Simulation summary

Calculations on the (100) surface of Nb3Al8 (space group C2/m) (9.2 Å film) with DFT-PBEsol yield a work function of 4.05 eV. Calculations on the (001) face of tetragonal IrCo (space group I4_1/amd, tetragonal) (9.3 Å film) with DFT-PBEsol (remark: doubtful) yield a work function of 5.37 eV. Calculations on the (100) face of tetragonal La3CoBi (space group I4/mcm, tetragonal) (7.4 Å film) with DFT-PBEsol yield a work function of 2.37 eV. With vdW-DF3-opt1, we obtain for the (101) face of tetragonal La2NiAl4Ge2 (space group I4/mmm, tetragonal) (16.6 Å film) a work function of 3.66 eV.